## freestanding (100)-oriented tetragonal Hf0.5Zr0.5O2 (P42/nmc) thin film with a thickness of 8 cation layers, orientation given in the axes of a 3.6 × 3.6 × 5.2 Å cell, Hf planes alternating with Zr planes, 3 HF per surface, in-plane cell area 37 Å²
LDA on r2SCAN+rVV10 geometries results
remark: not checked against measurements; it may have no barrier to the lower form; sensitive to the arrangement of H; only metastable
vacuum-level difference ΔE_vac between the two sides (absolute value): 0.41 eV

## reaction Ru(cymene)(chd)* → Ru(cymene)* + chd* on Ru(10-15) precovered with 5.9 NH per nm², 1.69 nm² cell, chd: 1,3-cyclohexadiene, cymene: p-cymene
rev-vdW-DF2 results
remark: this method missed its lab check on clean surfaces' barriers; the layer rearranges into a higher form than its reference, and a lower one may exist; an adsorbate's ring lies on the surface, and has nearly left its metal; an adsorbed state may be short-lived; the search may have missed a lower arrangement of the layer
intrinsic activation energy of the surface step, from the adsorbed reactant: 0.20 eV

## bixbyite indium oxide, C dopant on an O site complexed with a Ga dopant on an In site, charge +3, spin 1/2, on the In site with 6 O at a mean 2.19 Å, about C1 symmetry, nucleus: C with 2 O at 1.27 Å and 1 Ga at 1.91 Å, part of the defect, 4.35 Å from the atom with the most spin
r2SCAN on HSE06 geometries results
remark: probably depends on the cell's size; in a test radical the isotropic part was over 25% off the all-electron value
¹³C Fermi contact term a: 16.3 MHz
dipolar ¹³C hyperfine coupling constant T (A∥ = a_iso + 2T): 2.90 MHz

## bare non-crystalline Al2O3, one impact of a neutral 25 eV Ar atom, normal incidence, aimed 0.1 Å from the highest atom (O), path passing 0.10 Å from O at the top and 1.49 Å from Al 0.5 Å below the top, slab at 0 K, at peak force on the projectile
r2SCAN molecular dynamics results
remark: the total energy wasn't well conserved; one trajectory, not a mean; a learned potential made the glass
projectile's kinetic energy: 10.41 eV

## gaseous SnCl(OMe), name: chloro(methoxo)tin
G0W0@ωB97X-D3(BJ)//ωB97X-D3(BJ) results
remark: not checked against measurements
binding energy of the occupied level numbered 2 from the HOMO, degenerate sets counted once: 10.6 eV
binding energy of the occupied level numbered 3 from the HOMO, degenerate sets counted once: 11.0 eV
binding energy of the occupied level numbered 4 from the HOMO, degenerate sets counted once: 11.5 eV
binding energy of the occupied level numbered 5 from the HOMO, degenerate sets counted once: 14.0 eV
binding energy of the occupied level numbered 6 from the HOMO, degenerate sets counted once: 15.2 eV
binding energy of the occupied level numbered 7 from the HOMO, degenerate sets counted once: 16.6 eV

## clean Al(111) surface, O atom (bonded to 3 Al of the surface) of reacted CO2 (split into O (on Al) and CO (on Al)), at a coverage of 0.91/nm²
r2SCAN+rVV10 results
remark: other products may be lower
smallest r(O–Al) to a substrate atom: 1.83 Å
longest O–Al bond length to the surface: 1.84 Å
vertical position with respect to the top non-H surface atom prior to adsorption: 0.8 Å

## amorphous gallium zinc oxide with an atomic Ga:Zn ratio of 2:1, O atom (neighbours Zn at 1.95 Å (which has 4 O), Ga at 2.02 Å (4 O), Zn at 2.05 Å (4 O), Zn at 2.12 Å (4 O); 3.97 Å from the defect) at an O vacancy (charge +2; the missing O was bonded to 3 Ga; nearest metals Ga at 2.5 Å, Ga at 3.3 Å, Zn at 3.3 Å, Zn at 3.4 Å and Ga at 3.5 Å)
r²SCAN results
remark: not checked against measurements; a learned potential made the glass; includes a lasting rearrangement of the glass; without the cell's charged background, about 0.2 eV higher per unit of positive charge; with the core hole its sign may differ
initial-state O 1s core-level shift (CLS) from the mean O binding energy in the defect-free film: 0.57 eV
initial-state contribution to the O 1s binding energy shift, referenced to the same atom with no defect present: 0.68 eV

## amorphous In-Ga-Zn-O (In:Ga:Zn = 1:3:6), O atom (of a hydroxyl; neighbours Ga at 2.00 Å (which has 5 O), Zn at 2.10 Å (4 O), Zn at 2.15 Å (3 O); H at 0.987 Å; 0.99 Å from the defect) at interstitial H (charge -1; as a hydroxyl; nearest metals Zn at 2.6 Å, Zn at 2.6 Å, Zn at 2.6 Å, Ga at 2.6 Å and Zn at 2.8 Å)
LAK on r2SCAN geometries results
remark: such values missed their lab check; a learned potential made the glass; it may ionize in a larger cell; metals trap two of the electrons, and in HSE06 such forms are almost never as stable as charge +1; includes a lasting rearrangement of the glass
¹⁷O C_Q: -5.74 MHz
EFG tensor asymmetry: 0.66

## vacant indium site near the boundary between the Al2O3 overlayer and arsenic-terminated In0.5Ga0.5As(001), interface 2 (lower, As-terminated In0.5Ga0.5As (001) vs Al2O3), 8.4 Å into In0.5Ga0.5As, site with 4 As bonds
HSE results
remark: one site in one model; the defect moves or rebonds away from this site; not converged with the cell's size; a broken-symmetry spin state; this method missed its lab check
effective correlation energy U_eff at charge state 0: -0.56 eV

## interstitial oxygen close to the interface between Al2O3 and Al0.25Ga0.75N(0001), d = 3.8 Å into a-Al2O3 from interface 1 (Al0.25Ga0.75N Ga face (0001) / Al2O3), 2×Al + 1×O in the 0 state, 3×Al in the -2 state
HSE results
remark: one site in one model
net spin magnetic moment in charge state -2: 0.00 μ_B
O–Al bond length, the shortest bond of the O atom, in charge state -2: 1.793 Å
IAO atomic charge of O for the defect in charge state -2: -0.94 e

## substitutional Hf on the Ru site in amorphous Ru70Ta30, mean across local environments, one per site
r²SCAN results
remark: not checked against measurements; a learned potential made the glass; some hops differ from the host atom's; only 2 sites gave a value; sites were chosen for an easy hop of the host's atom
impurity–vacancy binding energy with a neighboring V_Ru (positive values mean attraction): 0.85 eV

## zinc blende boron nitride, Mg dopant on a B site complexed with an interstitial H atom, ground-state configuration in each charge state
DD-r2SCAN results
remark: not checked against measurements
relaxation volume in charge state -2 with the Fermi level at the valence band maximum: 14.9 Å³
relaxation volume of the defect with charge -2, electron chemical potential at the CBM: 13.7 Å³
minimum dE_f/dε over defect orientations for biaxial tensile strain in the (001) plane, q = -2, E_F at the VBM: -609 meV/%
max. slope of formation energy vs. (001) biaxial tensile strain across orientational variants of the defect, q = -2, E_F = VBM: -574 meV/%
strain sensitivity of the defect formation energy under [110] uniaxial tensile stress, signed minimum over orientations (q = -2, Fermi level at VBM): -327 meV/%
formation energy change per unit tensile strain under [110] uniaxial stress, highest value over orientations, q = -2, E_F at the valence band maximum: -285 meV/%

## bixbyite yttrium oxide, Fe_i diffusion, path: the lowest for long-range travel, charge +3
HSE results
remark: the supercell may bias an open shell's anisotropy; not checked against measurements
lowest principal value of the elastic dipole difference, saddle point minus orientation-averaged ground state (positive = expansive): -9.9 eV
intermediate principal value of the saddle-point elastic dipole tensor relative to the orientation-averaged ground state (positive = expansive): 0.4 eV
largest principal value of the saddle-point elastic dipole tensor relative to the orientationally averaged ground-state dipole tensor (positive for lattice expansion): 3.0 eV

## adsorbed MoO2I2 on Mo(110) with preadsorbed CH3 at 7.1 per nm², supercell area of 1.12 nm²
r2SCAN+rVV10//rev-vdW-DF2 results
remark: the same calculation in rev-vdW-DF2 missed its lab check on clean surfaces
adsorption energy, with more negative values meaning stronger binding: -3.97 eV

## diamond-cubic germanium, Co on a lattice site, at the measured lattice, charge 0, spin 1/2, about C3v symmetry, nucleus: Ge with 4 Ge at 2.44 to 2.45 Å, 6.17 Å from the atom with the most spin, mean of 3 alike
DD-PBE0 on HSE06 geometries results
remark: may be spin-contaminated; the isotropic part lacks core polarization
a_iso(⁷³Ge): -12.7 MHz
b(⁷³Ge) (hyperfine tensor with A∥ = a + 2b): -0.52 MHz

## amorphous indium zinc oxide with an atomic In:Zn ratio of 1:1, 14 O atoms (those within 4 Å of the defect) at an O vacancy (charge 0; the missing O was bonded to 3 In and 1 Zn; nearest metals Zn at 1.6 Å, In at 2.0 Å, In at 2.0 Å, In at 2.9 Å and In at 3.1 Å)
r²SCAN results
remark: not checked against measurements; a learned potential made the glass
initial-state ⟨E_B(defect) − E_B(no defect)⟩ for the O 1s level of the same atoms: 0.05 eV